{"compound": "a-SiO2 surface at a coverage of 4.1 OH/nm²", "system": "band of the Si-O stretch of OH bonded to Si (mixed with the bend of OH bonded to Si; motion of the slab's own bonds; the higher in wavenumber of 2 such; one mode per cell) at the reacting site before the step O-SiHCl2* + H2O → O-SiHCl(OH)* + HCl (earlier: SiHCl3 binds at O-H and loses Cl as HCl), 1.5 nm² cell", "method": "r²SCAN+rVV10", "remark": "such values missed their lab check in r2SCAN+rVV10; one small patch, and a learned potential made the glass", "harmonic normal-mode frequency [cm⁻¹]": 1062}
{"compound": "adsorbed Al(CH3)3 on Me-amd-precovered (3.1 nm⁻²) Ru(0001)", "system": "1.59 nm² cell, Me-amd: N,N'-dimethylacetamidinate", "method": "rev-vdW-DF2", "remark": "a pose with a barely broken bond is lower; an adsorbed state may be short-lived; it may split as it lands", "Bader charge on the adsorbate (net) [e]": -0.01, "ΔΦ_ads [eV]": 0.18, "highest harmonic vibrational frequency of the adsorbate [cm⁻¹]": 3009}
{"compound": "monoclinic HfO2", "space_group": "P21/c", "system": "Nb on Hf's site next to interstitial F, charge -1, spin 1/2, about C1 symmetry, nucleus: Hf with 7 O at 2.04 to 2.26 Å, 3.44 Å from the atom with the most spin", "method": "DD-PBE0 on HSE06 geometries", "remark": "hardly checked against measurements for such a metal; the isotropic part lacks core polarization", "¹⁷⁷Hf isotropic hyperfine parameter a_iso [MHz]": 13.3, "axial part (A∥ − A_iso)/2 of the ¹⁷⁷Hf hyperfine tensor [MHz]": -0.32}
{"compound": "clean Si(111)-2×2 adatom surface", "system": "reaction GeH3Cl(g) → GeH3* + Cl* (dissociative adsorption; GeH3 goes to the Si rest atom and Cl to the Si adatom) at an adatom and the nearest rest atom (bare Si and bare Si), 1.54 nm² cell", "method": "r²SCAN+rVV10", "r(Ge-Si), bond formed, in the product geometry [Å]": 2.38, "r(Cl-Si), bond formed, in the product geometry [Å]": 2.07}